crystal; space group; case; method; remark; result; lab value
ordered Hf0.25Zr0.75S0.5Se1.5; Pm; neutral missing selenium atom (site 2 of 6), 24-atom supercell; PBE+D3(BJ); doubtful: the moment doesn't fit the electron count, so bands are partly filled on this k-mesh; "net spin magnetisation per cell 1.463 μ_B; largest atomic spin magnetic moment 0.217 μ_B"; -
Cd2 Hg1 S2 Se1; P3m1; (11-20) surface, 8.4 Å thick layer; DFT (PBEsol); -; ionization potential (IP) 5.72 eV; -
β-Sn3N4; -; (0001) surface, 5.2 Å thick layer; DFT (PBEsol); -; γ_surf 1.72 J m⁻²; -
ordered Ga0.5Al0.5As0.5Sb0.5; R3m; -; MACE-MPA-0 (machine-learned potential); -; average volume per atom 26.4 A^3/atom; -
Au1 Cu1 Y2; Fm-3m; -; r2SCAN meta-GGA; -; calculated energy band gap 0.00 eV; -
CuCrS2; R3m; (11-20) surface, 6.9 Å film; r2SCAN meta-GGA; -; largest atomic spin magnetic moment 3.165 μ_B; -
ordered GeSe0.5Te0.5; P3m1; -; DFT (PBEsol); -; "calculated widest gap in the density of states around EF 0.393 eV; calculated HOMO-LUMO gap 0.393 eV"; -
3R-MoS2; R3m; sheet, 2 layers; non-SCC DFTB+LJ (tight binding); -; calculated energy band gap 1.95 eV; -
willemite-II Si3N4; I-43d; -; GLLB-SC; -; calculated energy band gap 6.83 eV; Si3N4 (amorphous): band gap = 5.0 eV (approximate value)
Ge7 Si5; P3m1; phosphorus-on-silicon substitution (site 4 of 5), 1 in every 15 substituted; DFT (PBE); -; "a-axis lattice constant 3.976 Å; unit-cell parameter c 19.62 Å; average distance from the impurity site to the 4 nearest atoms 2.422 Å; per-atom volume change ΔV/V0 0.170 %"; -
As2 Ni1; C2/c; -; DFT (PBEsol); -; shortest interatomic distance 2.284 Å; -
N6 Nb2 Ta3 Ti1; Pm; neutral missing tantalum atom (site 3 of 3), pure-element reservoirs, 24-atom supercell; DFT (PBEsol); -; energy of formation 1.86 eV; -
ordered Hg0.5Zn0.5Te; P63mc; neutral missing zinc atom, pure-element reservoirs, 32-atom supercell; PET-OMAD-S (machine-learned potential); -; energy of formation 1.74 eV; -
Bi2 In3 Sb1; P3m1; -; SevenNet-l3i5 (machine-learned potential); -; "Voigt–Reuss–Hill shear modulus 10.56 GPa; VRH-averaged elastic modulus E 29.15 GPa; c11 55.33 GPa; c12 33.30 GPa; c13 31.88 GPa; c33 60.20 GPa"; -
Ag2 Li1; P-3m1; indium-on-silver substitution, 1 in every 18 substituted; DFT (PBE); -; "a-axis lattice constant 2.915 Å; unit-cell parameter c 6.999 Å; average distance from the impurity site to the 12 nearest atoms 2.940 Å; per-atom volume change ΔV/V0 1.456 %"; -
In1 Li1; Pm-3m; (110) surface, 18.9 Å thick layer; DFT-LDA; doubtful: it includes the strain energy of another functional's geometry; γ_surf 0.63 J m⁻²; -
Hf1 S1 Se2 Sn2 Te3; -; sheet; PET-OMat-S (machine-learned potential); -; mixing energy relative to isostructural HfSn2SSe5 and HfSn2STe5 sheets 27.65 meV per atom; -
CuSe; -; (110) film, about 8 Å thick; r2SCAN meta-GGA; -; work function 5.74 eV; -
Be5Hf; P6/mmm; neutral Be vacancy (8-fold site), 54-atom cell, Be-rich; SevenNet-l3i5 (machine-learned potential); -; energy of formation 1.84 eV; -
ZrTiN2; Pm; -; r2SCAN meta-GGA; -; density of states N(E) averaged over approximately EF ± 0.4 eV 0.401 states/eV per atom; -
rock salt YSb; -; -; optB88-vdW; -; calculated energy band gap 0.00 eV; -
ordered HfGe0.5Si0.5Te; P-4m2; tin-on-hafnium substitution, 1 in every 8 substituted; DFT (PBEsol); -; "a-axis lattice constant 3.695 Å; unit-cell parameter c 9.789 Å; average distance from the impurity site to the 8 nearest atoms 2.970 Å; per-atom volume change ΔV/V0 6.438 %"; -
C1 Ge2 Si1; P3m1; (11-20) surface, 7.1 Å thick layer; PET-OMat-S (machine-learned potential); -; γ_surf 0.52 J m⁻²; -
Al1 Ga1 S3; P-1; -; DFT (PBEsol); -; "a-axis lattice constant 3.629 Å; unit cell dimension b 6.985 Å; unit-cell parameter c 7.951 Å"; -
Hf1 O4 W1; Cmmm; (100) surface, 10.2 Å thick layer; DFT (PBE); -; work function 4.73 eV; -
r-BN; R3m; sheet, 1-layer; DFT-LDA; -; cleavage energy Ecl 0.16 J m⁻²; -
Bi1 Pb3 Sb5 Te12; -; sheet; r2SCAN meta-GGA; -; orientationally averaged effective hole mass (harmonic average) 0.330 m0; -
hexagonal La2O3; P-3m1; (0001) surface, 6.0 Å thick layer; HSE06@PBE; -; calculated lowest direct band-gap energy E_dir 5.516 eV; La2O3 (C-form, Ia-3): optical gap = 5.6 eV (film, onset of strong absorption, UV absorption edge)
ordered ZnS0.4Se0.6; I-4m2; (100) surface, 8.0 Å thick layer; PBE+D4; doubtful: it includes the strain energy of another functional's geometry; γ_surf 0.56 J m⁻²; -
As2 Ba1 Co1 Fe1; I-4m2; -; BLYP; -; density of states N(E) averaged over approximately EF ± 0.2 eV 0.535 states/eV per atom; -
TiPdSi2; Pmn21; -; DFT (PBEsol); -; average volume per atom 14.1 A^3/atom; -
K3 O1 S2; P3; -; DFT (PBE); -; average volume per atom 27.2 A^3/atom; -